DFT results

We ran PET-OMat-S (machine-learned potential) on TiNb₃Rh₆Al₂ in P-3m1, #164 and found that its energy of formation is -0.59 eV per atom.
When SmFe2Al3 in Pbcm is calculated with GGA-PBE, the volume is 16.8 Å³ per atom.
We ran r²SCAN on HfNb₃Si₂C₆ in P3m1, #156 and found that its calculated band gap is 0.00 eV.
We ran GGA-PBE on HfN in P63/mmc (remark: without LO-TO splitting) and found that its top optical phonon is 646 cm⁻¹.
We ran PET-MAD-S 1.6 (machine-learned potential) on infinite-layer CaCuO₂ (-1.5% biaxial strain parallel to (100)) and found that its volume is 11.4 Å³ per atom.
When InAlAsSb in P3m1 (+0.75% biaxial strain in the (10-10) plane) is calculated with GGA-PBEsol (remark: without LO-TO splitting), the top optical phonon is 335 cm⁻¹.
When ScInO3 in R3c is calculated with GGA-PBEsol, the density is 5.657 g/cm³, the mean distance to the nearest neighbour is 2.074 Å, the lattice constant a is 5.410 Å, the lattice constant c is 14.44 Å and the mean distance from the In site to its 6 nearest neighbours is 2.199 Å.
We ran GGA-PBEsol on cubic CsPbBr3 in Pm-3m (-2.4% uniaxial strain along [111]) and found that its lattice constant a is 5.871 Å, its density is 4.760 g/cm³, its mean distance to the nearest neighbour is 3.170 Å, its shortest distance from Pb to its first shell of neighbours is 2.936 Å, its longest distance from Pb to its first shell of neighbours is 2.936 Å and its mean transverse strain is 0.995 %. In the lab, unstrained CsPbBr3 (orthorhombic, Pnma) shows a density of 4.87 g/cm³ (300 K). In the lab, unstrained CsPbBr3 (perovskite, Pm-3m) shows a = 5.874 Å (high-temperature form).
We ran GGA-PBEsol on CaCdC₂O₆ in R-3, #148 (+0.5% biaxial strain parallel to (10-10)) (remark: doubtful) and found that its hole mass (harmonic mean over directions) is 1.944 m_e.
When Co₂Ni in P4/nmm, #129 is calculated with EAM (force field) (remark: without LO-TO splitting), the top optical phonon is 317 cm⁻¹.
We ran GGA-PBE on Hf4CN2 in I4/mmm and found that its calculated band gap is 0.00 eV.
We ran PET-MAD-S 1.6 (machine-learned potential) on niobium monophosphide (NbP) in P6₃/mmc, #194 and found that its volume is 15.9 Å³ per atom.
When AuAlTeSe in P4/nmm, #129 (-0.5% biaxial strain parallel to (001)) is calculated with DFT-LDA, the density of states within about 0.2 eV of the Fermi level is 0.238 states/eV per atom.
We ran SevenNet-l3i5 (machine-learned potential) on stannous sulfide (SnS) in Pnma, #62 and found that its lowest optical phonon at the zone centre (negative if imaginary) is 24.76 cm⁻¹.
When a 2D form of Cd₂SSe is calculated with HSE, the calculated smallest direct gap is 2.719 eV.
When Hf₂GeO₆ in Immm, #71 is calculated with HSE06@PBE, the calculated smallest direct gap is 2.389 eV.